Simulation summary

| crystal | symmetry | functional | remark | heat of formation [eV atom⁻¹] |
|---|---|---|---|---|
| Ta$_{5}$ZrC$_{3}$ | P3m1 | r2SCAN-L | doubtful: it includes the strain energy of another functional's geometry | -0.65 |
| ZrNb2Al | P4/mmm | HSE06 | - | -0.12 |
| TaNb$_{3}$Mo$_{2}$C$_{3}$ | P3m1 | PET-MAD-S 1.6 (machine-learned potential) | - | -0.47 |
| GaAl$_{3}$P$_{3}$N | Pmm2 | GGA-PBEsol | - | -0.58 |